Within r2SCAN+U+rVV10, AgCl$_4$KMn [No. 11] is found to have a principal component of the electric field gradient at the potassium site of -1.05 ×10²¹ V/m², a potassium electric field gradient (EFG) asymmetry parameter of 0.42, an absolute value of the nuclear quadrupole coupling constant of potassium of 1.53 MHz, a highest zero-field quadrupole resonance frequency of the K nuclei of 0.790 MHz, a principal component of the electric field gradient at the silver site of -6.37 ×10²¹ V/m² and a silver electric field gradient (EFG) asymmetry parameter of 0.77.
Ge$_2$K$_3$PaTe$_6$ [No. 12] was studied in r2SCAN+rVV10, where its principal component of the electric field gradient at the protactinium site equals 13.6 ×10²¹ V/m², its protactinium electric field gradient (EFG) asymmetry parameter equals 0.01, its principal component of the electric field gradient at the germanium site equals -1.57 ×10²¹ V/m², its germanium electric field gradient (EFG) asymmetry parameter equals 0.00, its absolute value of the nuclear quadrupole coupling constant of germanium equals 7.44 MHz and its highest zero-field quadrupole resonance frequency of the Ge nuclei equals 1.24 MHz.